Calculated properties

Q: What does r2SCAN give for a Ga atom (bonded to 4 O; 2.99 Å from the defect) at an O vacancy holding one H (charge -1; as H on metal; the missing O was bonded to 2 Ga and 1 Zn; nearest metals Zn at 1.8 Å, Ga at 1.8 Å, Ga at 2.4 Å, Ga at 3.0 Å and Ga at 3.2 Å) in amorphous ternary oxide containing gallium and zinc in a mole ratio of 2 to 1 (remark: not checked against measurements; a learned potential made the glass; it may ionize in a larger cell; metals trap two of the electrons; without the cell's charged background, about 0.2 eV higher per unit of positive charge; with the core hole its sign may differ)?
A: The Ga 1s binding energy shift without final-state effects, relative to the Ga average in the defect-free film is -0.35 eV and the initial-state chemical shift of the Ga 1s XPS binding energy from the same atom's defect-free value is -0.06 eV.

Q: What does r2SCAN give for a Ga atom (bonded to 5 O; to 4 O without the defect; 2.33 Å from the defect) at an O vacancy holding one H (charge +1; as H on metal; the missing O was bonded to 3 Ga; nearest metals Ga at 1.6 Å, Ga at 1.9 Å, Ga at 2.3 Å, Ga at 3.2 Å and Ga at 3.6 Å) in amorphous ternary oxide containing gallium and zinc in a mole ratio of 5 to 1 (remark: not checked against measurements; a learned potential made the glass; includes a lasting rearrangement of the glass; without the cell's charged background, about 0.2 eV higher per unit of positive charge; with the core hole its sign may differ)?
A: The Ga 1s binding energy shift without final-state effects, relative to the Ga average in the defect-free film is 0.04 eV and the initial-state chemical shift of the Ga 1s XPS binding energy from the same atom's defect-free value is 0.17 eV.

Task: estimate the r2SCAN result for a Ga atom (bonded to 4 O; to 5 O without the defect; 2.05 Å from the defect) at an O vacancy (charge 0; the missing O was bonded to 3 Ga; nearest metals Ga at 1.5 Å, Ga at 1.6 Å, Ga at 2.1 Å, Ga at 3.3 Å and Ga at 3.4 Å) in amorphous ternary oxide containing indium and gallium in a mole ratio of 1 to 5 (remark: not checked against measurements; a learned potential made the glass; with the core hole its sign may differ).
Answer: Ga 1s binding energy shift without final-state effects, relative to the Ga average in the defect-free film 0.52 eV and initial-state chemical shift of the Ga 1s XPS binding energy from the same atom's defect-free value 0.42 eV